First-principles data

## Ti2Si3 (titanium silicide) in P63/mmc, tungsten replacing titanium, 1 out of 16
AM05 results
average DOS within approximately ±0.4 eV of the Fermi level: 0.583 states/eV per atom

## In5P2As2Sb in Cm, tin replacing indium (next to 2 As and 2 P), 1 out of 15
r²SCAN+SOC results
remark: doubtful: it includes the strain energy of another functional's geometry
substitution energy: 1.3 eV

## thortveitite-type dicalcium diarsenate
HISS results
calculated band-gap energy: 6.8 eV

## 4H-AgI in P63mc, sheet, 4 layers
PET-OMat-S+D3(BJ) (machine-learned potential) results
cleavage energy: 0.3 J/m^2

## ZrSn3S8 (zirconium tin sulfide) in P3m1, niobium replacing tin (site 1 of 3), 1 out of 9
r²SCAN+D3(BJ) results
remark: doubtful
total spin magnetic moment of the cell: 0.249 Bohr magnetons
maximum local spin moment: 0.113 Bohr magnetons

## PtSbS in P213, bromine replacing sulfur, 1 out of 8
BEEF-vdW results
average DOS within approximately ±0.4 eV of the Fermi level: 0.402 states/eV per atom

## Y2CoAl in P4/mmm, (110) surface, 7.2 Å film
WC results
work function: 3.1 eV

## Pt8LiCu23 intermetallic in P4/mmm
DFT-r2SCAN results
cell parameter a: 7.358 Å
unit-cell parameter c: 7.379 Å

## Cd2SiO4 in Fddd, neutral Si vacancy, 28-atom cell
DFT-r2SCAN results
total spin magnetic moment of the cell: 4 Bohr magnetons
maximum local spin moment: 0.904 Bohr magnetons

## Ba2CuAsO in P21/m
DFT-PBEsol results
ΔEf: -1.4 eV/atom

## MnHgSe2 (manganese mercury selenide) in P63/mmc, neutral vacant mercury site, 32-atom simulation cell
mBEEF results
average DOS within approximately ±0.4 eV of the Fermi level: 0.199 states/eV per atom
near-EF spin polarization: 68.33 %
total spin magnetic moment of the cell: 24 Bohr magnetons
maximum local spin moment: 3.412 Bohr magnetons

## SrTa2O6 (strontium metatantalate) in Pnma, ruthenium replacing tantalum, 1 out of 8
DFT (LDA) results
total spin magnetic moment of the cell: 3.001 Bohr magnetons
maximum local spin moment: 1.812 Bohr magnetons

## RhPd4 in R-3m
rev-vdW-DF2 results
average DOS within approximately ±0.2 eV of the Fermi level: 1.921 states/eV per atom

## Ni3Sn-type Ni3In, arsenic replacing nickel, 1 out of 18
DFT-PBEsol results
average DOS within approximately ±0.4 eV of the Fermi level: 0.946 states/eV per atom
maximum local spin moment: 0.000 Bohr magnetons

## ordered Hg0.5Zn0.5S (11-20) in R3m, 7.9 Å thick
DFT (LDA) results
CBM depth below vacuum: 4.5 eV

## Zn2SnSiAs4 (100) in I-42m, 11.4 Å thick
DFT-HSE06 results
calculated band-gap energy: 1.0 eV

## Ca3Cu2Zn2Sb4 in P-3m1, neutral Zn-on-Sb antisite (4-fold site), 44-atom cell, from the pure elements
AM05 results
remark: doubtful: it includes the strain energy of another functional's geometry
E_f: 1.6 eV

## SrIrGe3 (strontium iridium germanide) in I4mm, (100) surface, 13.3 Å thick
DFT-HSE06 results
average DOS within approximately ±0.2 eV of the Fermi level: 0.345 states/eV per atom

## La2RhAu3Zn4 intermetallic in P-4m2, neutral antisite zinc on the gold sublattice (4-fold site), 30-atom cell, chemical potentials of the pure elements
BEEF-vdW results
remark: doubtful: it includes the strain energy of another functional's geometry
E_f: 0.2 eV

## Mg2Y2Cu intermetallic in Ibam, (100) surface, 6.4 Å thick
DFT-HSE06 results
calculated band-gap energy: 0.0 eV

## YPSe4 in P-1, sulfur replacing selenium (site 1 of 4), 1 out of 16
HSE06+D3(BJ) results
calculated width of the largest electronic gap close to EF: 2.077 eV
calculated E_gap (HOMO-LUMO): 2.077 eV

## In3GaP2Sb2 in R3m, silicon replacing gallium, 1 out of 4
DFT-PBEsol results
average DOS within approximately ±0.4 eV of the Fermi level: 0.156 states/eV per atom

## CoPdAu2Sn4 in C2/m, (010) surface, 10.3 Å film
DFT-HSE06 results
work function: 4.6 eV

## La2PtSe (lanthanum platinum selenide) in P63/mmc, (11-20) surface, 8.2 Å thick
DFT-r2SCAN results
work function: 2.9 eV